Calculated properties

Task: estimate the LDA result for HfO$_2$ in the tetragonal P42/nmc structure with La replacing 6.25% of the cations, charge-balanced by vacancies on 1.56% of the O sites (clamped to the polar phase's (111) plane at +1% biaxial strain, in its own lowest orientation, one quasi-random Hf30La2O63 cell) (remark: the same calculation in r2SCAN+rVV10 missed its lab check; the tetragonal cell is distorted, and is tetragonal only on average).
Answer: energy relative to the polar Pca21 film 16.9 meV per formula unit

Task: estimate the r²SCAN with half a core hole result for an O atom (neighbours Ga at 1.81 Å (which has 4 O), In at 2.09 Å (6 O), In at 2.14 Å (6 O)) in InGaZnO$_4$ quenched into the amorphous state at 270 K ps⁻¹ (defect-free, quenched sample 6, 1 eV broadening, energy scale calibrated to ZnO's measured peak) (remark: not checked against measurements; a learned potential made the glass).
Answer: peak cross-section of the O K-edge absorption (1st of 2 peaks) 1.12 Mb and peak cross-section of the O K-edge absorption (2nd of 2 peaks) 0.99 Mb

Task: estimate the PBEsol on r²SCAN geometries result for substitutional Mg on the Si site in Ti$_3$SiC$_2$ [P6$_3$/mmc] (remark: not checked against measurements).
Answer: solution energy (against bulk Mg and bulk Si) 1.69 eV

Task: estimate the rev-vdW-DF2//r²SCAN+rVV10 result for the etch step (*O)2SiF2 + Cl2(g) → (*O)SiClF2 + *OCl (Cl2 breaking the Si-O back bond; once the site has reacted with 1 HF) on amorphous SiO$_2$ with a surface concentration of 1.4 free –OH sites/nm² (at the Si that starts bonded to F at 1.58, F at 1.58, O at 1.59 and O at 1.61 Å, whose 1.61 Å bond breaks, 1.45 nm² cell) (remark: not checked against measurements; one patch of a glass that a learned potential made; one site of one small amorphous model; other bonds change too; the surface is metastable, as it has a lower form).
Answer: reaction energy (from the separated reactants to the product) 0.46 eV

Q: What does r²SCAN give for S_i in bcc Mo at the asymmetric Σ75 GB (3 $\bar{4}$ 0)/(2 $\bar{1}$1 10), 52.2° (site ranked 85 of 93 from the most stable by a learned potential, 0.67 solute atoms per nm²) (remark: not checked against measurements; the solute changed the boundary's structure)?
A: The segregation energy from its most stable site in bulk Mo (negative if bound) is 0.40 eV.

Q: What does r²SCAN-D4//ωB97X-D3(BJ) give for the gas-phase ion-pair formation e⁻ + SiCl3(hfac) → SiCl3⁺ + hfac⁻ + e⁻ (hfac: hexafluoroacetylacetonato) (remark: not checked against measurements)?
A: The thermochemical threshold energy at 0 K is 7.87 eV.

Q: What does RPBE on r²SCAN geometries give for the recoil ejection of S from the surface of clean Cu(111) + 4.6 S/nm² (kick along the outward normal to the S atom, which has 3 S-Cu bonds to the surface and is outermost, 0.66 nm² cell at 0 K) (remark: the same calculation in r2SCAN missed its lab check on differences between elements' cohesive energies)?
A: The frozen-atom removal energy (to take neutral S far away with every atom frozen) is 3.89 eV.

Task: estimate the harmonic transition-state theory on RPBE//rev-vdW-DF2 result for RuH$_2$(PF$_3$)$_4$* → RuH$_2$(PF$_3$)$_3$* + PF$_3$* on Ru(0001) precovered with 7.5 O atoms/nm² (1.59 nm² cell) (remark: an earlier saddle may be higher; may be too fast, as any rise to the separated fragments isn't counted; further bonds break past the saddle).
Answer: log10 of the reaction probability per collision from the gas (300 °C, if the layer doesn't block it) -22.6

Task: estimate the PBEsol result for the A step (close-packed, with a square microfacet) on the (111) surface of Ni [Fm$\bar{3}$m] (unreconstructed, one layer high, from the vicinal (557) surface with terraces 12.0 Å wide, mean over the Ni atoms with 9 neighbours within 2.94 Å).
Answer: outward displacement from the bulk site (normal to the vicinal surface) -0.04 Å, mean change in its bond lengths from the bulk -0.6 %, centre of its occupied d states (relative to the Fermi level) -1.83 eV and atomic magnetic moment 0.68 μB

Q: What does PW6B95-D3(BJ)//ωB97X-D3(BJ) give for the gas-phase protolysis Ti(N(CH3)2)3Cp + HCOOH → Ti(N(CH3)2)3(HCOO) + CpH (remark: the same calculation in ωB97M-V missed its lab check on activation energies; part of the path wasn't followed, so the barrier may be higher)?
A: The activation enthalpy at 298 K (from separated reactants, singlet path) is 75.9 kJ/mol.

Task: estimate the r²SCAN + defect scattering theory result for a defect pair of a N interstitial and a missing Al atom in ZrAl$_3$ [I4/mmm] (vacancy on the 4c Al site, D023 structure) (remark: not checked against measurements).
Answer: residual resistivity in the dilute limit (averaged over directions) 28.2 μΩ cm per at.%, residual resistivity in the dilute limit (along a) 16.8 μΩ cm per at.% and residual resistivity in the dilute limit (along c) 50.9 μΩ cm per at.%

Task: estimate the r²SCAN result for Ge at the Σ9 (221)[1-10] symmetric tilt grain boundary in fcc Rh (one solute atom per 0.87 nm²) (remark: this method missed its lab check).
Answer: segregation energy from a substitutional site in bulk Rh (negative if bound) (most stable site) -0.43 eV

Task: estimate the r²SCAN+rVV10 on rescaled PBEsol geometries result for adsorbed atomic Cl on the (111) surface of Co [Fm-3m] (unreconstructed, with the B step (close-packed, with a triangular microfacet), on the vicinal (332) surface with terraces 11.3 Å wide, one Cl per 7.3 Å of step, with Cl at the step, bonded to 2 Co of the step's edge) (remark: not checked against measurements).
Answer: energy relative to its best terrace site -0.28 eV

Task: estimate the ωB97M-V//r²SCAN+rVV10 result for the reaction Sr(dmae)* + F* + Hdmae(g) → Sr(dmae)2* + HF(g) (dmae = 2-dimethylaminoethoxide) at a top Sr atom (originally bonded to 7 F) on SrF$_2$ surface with (111) orientation (1.29 nm² cell) (remark: not checked against measurements; crowded by its periodic images).
Answer: reaction energy of the ligand's uptake 0.28 eV

Task: estimate the r²SCAN molecular dynamics result for the recoil ejection of Ti(OH) from the surface of hydroxylated anatase TiO2(001), with 4.7 terminal OH per nm² (kick along the outward normal to the group Ti(OH) as a whole, which has 4 Ti-O bonds to the surface and whose Ti lies 2.25 Å below the highest atom, 1.28 nm² cell at 0 K, one trajectory after a recoil of 16.73 eV).
Answer: angle of its flight from the normal (as the TiO(OH) comes clear) 2 degrees, kinetic energy of its lateral motion (as the TiO(OH) comes clear) 0.00 eV, kinetic energy of its rotation and vibration (as the TiO(OH) comes clear) 0.97 eV, kinetic energy of the slab (as the TiO(OH) comes clear) 2.12 eV and largest displacement in the slab (as the TiO(OH) comes clear) 1.88 Å

Task: estimate the r²SCAN+rVV10 result for a single Zn adatom at a close-packed step of W(110) (remark: the slab's magnetism may be an artefact).
Answer: distance to the nearest W atom (at the step's foot) 2.57 Å, Bader charge (at the step's foot) -0.07 e and magnitude of its Hirshfeld spin moment (at the step's foot) 0.00 μB

Q: What does r²SCAN+rVV10 give for the reaction As-As + HCl → As-Cl + H-As of one molecule with one As-As bond in As$_2$Se$_3$ (amorphous) (at one 2.52 Å bond picked as typical, with the attacked As bonded to 2 Se and 1 As, and the leaving As to 2 Se and 1 As at angles of 93° and 106° to the bond, at the transition state) (remark: a learned potential made the glass; other bonds change too; the highest of 4 saddles)?
A: The Bader charge of the attacked As is 0.42 e, the Bader charge of the leaving As is 0.43 e, the Bader charge of the molecule's Cl is -0.64 e and the Bader charge of the transferred H is -0.13 e.

Q: What does binary-encounter-Bethe (BEB) theory on G0W0 levels//ωB97X-D3(BJ) give for gaseous Ti(C5Me5)H3 (name: trihydrido(pentamethylcyclopentadienyl)titanium) (remark: not checked against measurements)?
A: The electron-impact ionization rate coefficient (Maxwellian electrons, kT = 2 eV) is 1.1e-15 m³/s, the electron-impact ionization rate coefficient (Maxwellian electrons, kT = 3 eV) is 7.8e-15 m³/s, the electron-impact ionization rate coefficient (Maxwellian electrons, kT = 5 eV) is 4.7e-14 m³/s and the electron-impact ionization rate coefficient (Maxwellian electrons, kT = 10 eV) is 2.3e-13 m³/s.

Q: What does r²SCAN give for a defect pair of substitutional Si on the Zn site and substitutional Sn on the Zn site in wurtzite ZnO (charge +2, Cs symmetry, local vibrational mode: the 6th highest of 6, mostly of atoms other than the defect's Si, in a phonon gap)?
A: The share of the mode's kinetic energy (on a nearby Sn) is 0.02.

Task: estimate the r²SCAN+rVV10 result for the band of the wag of NH2 bonded to Hf and Si (mixed with the C-C stretch of CH3 bonded to C; N-C stretch of CH2 bonded to C and N; one mode per cell) at the reacting site after the step N-H* + Hf(NEtMe)4 → N-Hf(NEtMe)3* + HNEtMe on Si(100)-2×1 saturated with one NH$_2$ and one H per dimer (NH$_2$ groups aligned on one side of the row) (1.2 nm² cell) (remark: not checked against measurements; the product may have lower forms).
Answer: infrared intensity (per cell, field normal to the surface) 46 km/mol

Q: What does r²SCAN molecular dynamics give for one impact of a neutral 25 eV F atom on substrate-free graphene (incident along the normal, on a line that passes 1.10 Å from C at the top and 1.11 Å from C at the top, slab at 0 K, depths below the host's highest atom, negative above it) (remark: one trajectory, not a mean)?
A: The depth of the projectile (at 0.6 fs) is -2.76 Å, the depth of the projectile (at 4.4 fs) is -2.13 Å, the depth of the projectile (at 8.2 fs) is -1.51 Å, the depth of the projectile (at 12.9 fs) is -0.84 Å, the depth of the projectile (at 14.8 fs) is -0.62 Å and the depth of the projectile (at 21.4 fs) is -0.19 Å.

Q: What does rev-vdW-DF2//r²SCAN+rVV10 give for the etch step (*N)2(*NH)GeF + HCl(g) → (*N)2GeClF···*NH2 (HCl adding across the Ge-N back bond (to *NH); Ge in place of the reacting Si atom) on β-Si3N4(0001) with 6.0 NH2 and 6.0 NH per nm² (1.50 nm² cell) (remark: r2SCAN+rVV10 missed its lab check on barriers; a higher saddle may lie on the way; a proton is already shared or passed in the adsorbed state)?
A: The activation barrier (from the adsorbed state) is 1.25 eV.

Q: What does ωB97X-D3(BJ) give for gaseous IrCp(vtms)⁻ (doublet, rearranged, anion of: (cyclopentadienyl)(vinyltrimethylsilane)iridium)?
A: The Hirshfeld charge on the Ir atom is 0.02 e and the Hirshfeld spin population on the Ir atom is 0.73.

Q: What does HSE06 on r²SCAN geometries give for an O atom (bonded to 2 Ga and 1 Zn; 3.22 Å from the defect) at interstitial H (charge -1; as a hydroxyl; nearest metals In at 2.6 Å, Ga at 2.6 Å, In at 2.6 Å, In at 2.6 Å and Ga at 2.9 Å) in amorphous indium gallium zinc oxide with an atomic ratio of In:Ga:Zn = 3:2:1 (remark: such values missed their lab check; a learned potential made the glass; it may ionize in a larger cell; metals trap two of the electrons, and in HSE06 such forms are almost never as stable as charge +1)?
A: The quadrupole coupling C_Q of ¹⁷O is 5.92 MHz.

Task: estimate the HISS result for an interstitial H atom near the interface of Al$_{0.5}$Ga$_{0.5}$N strained in-plane to GaN(0001) (2.7 Å into the GaN from interface 1, the Ga face, (0001), of GaN against Al0.5Ga0.5N, bonded to 1 N at charge +1, bonded to 3 Ga at charge -1, Fermi level at the VBM of GaN, against H2 molecules) (remark: one site in one model; not checked against measurements).
Answer: formation energy (charge +1) -1.15 eV and formation energy (charge 0) 3.14 eV

Task: estimate the r²SCAN result for a defect pair of substitutional C on the O site and substitutional La on the Al site in α-Al$_2$O$_3$ [R$\bar{3}$c] (charge 0, atom: C with 1 O at 1.71 Å, 3 Al at 1.90 to 1.98 Å and 1 La at 2.19 Å, part of the defect).
Answer: Bader charge of C (ground state) -1.56 e

Q: What does rev-vdW-DF2 give for 4L InSe (AbbA/BaaB/AccA/CaaC) (sites lettered from the bottom, anions in capitals) (remark: not checked against measurements; sensitive to the choice of valence shells)?
A: The interlayer binding energy (per interface) is 15.62 meV/Å².

Q: What does r²SCAN give for aluminum interstitial in amorphous GeSe (charge +1, mean over cells) (remark: a learned potential made the glass)?
A: The Bader charge of Al (at the transition state of migration) is 2.04 e, the net spin moment (at the transition state of migration) is 0.0 μB, the distance from Al to its nearest atom (at the transition state of migration) is 2.32 Å and the strain energy of the glass (at the transition state of migration) is 2.55 eV.

Task: estimate the r²SCAN result for polar orthorhombic (Pca21) HfO2 with Y on 3.12% of the cation sites and P on 3.12% of the cation sites (stress-free, one quasi-random Hf30YPO64 cell, single domain, axis 1 the long one and 3 along the polarization as counted from fluorite) (remark: not checked against measurements).
Answer: elastic constant C44 89 GPa, elastic constant C55 77 GPa and elastic constant C66 118 GPa

Task: estimate the harmonic transition-state theory on optB88-vdW//rev-vdW-DF2 result for AlH$_2$(CH$_3$)(ads) → AlH$_2$(ads) + CH$_3$(ads) on Ni$_2$Al$_3$(10$\bar{1}$1) with Al termination (remark: the same calculation in rev-vdW-DF2 missed its lab check on barriers).
Answer: log10 of the forward rate constant in s⁻¹ (200 °C) 4.8, log10 of the forward rate constant in s⁻¹ (300 °C) 6.1, log10 of the forward rate constant in s⁻¹ (400 °C) 7.0, log10 of the backward rate constant in s⁻¹ (300 °C, per site at unit coverages) 6.2 and log10 of the reaction probability per collision from the gas (300 °C) 0.0

Q: What does r²SCAN give for a Zn atom (bonded to 3 O and 1 H; to 4 O without the defect; 1.78 Å from the defect) at an O vacancy holding one H (charge +1; as H on metal; the missing O was bonded to 1 In and 3 Zn; nearest metals Zn at 2.0 Å, Zn at 2.1 Å, In at 2.4 Å, Zn at 2.8 Å and Zn at 3.4 Å) in amorphous ternary oxide containing indium and zinc in a mole ratio of 1 to 3 (remark: not checked against measurements; a learned potential made the glass; without the cell's charged background, about 0.2 eV higher per unit of positive charge; with the core hole its sign may differ)?
A: The initial-state Zn 1s binding-energy shift (relative to its element's mean in the defect-free film) is 1.12 eV and the initial-state Zn 1s binding-energy shift (relative to the same atom without the defect) is 0.60 eV.

Q: What does RPBE give for a single Sb atom adsorbed on Fe(100)?
A: The energy change on exchange with a surface atom is 0.894 eV.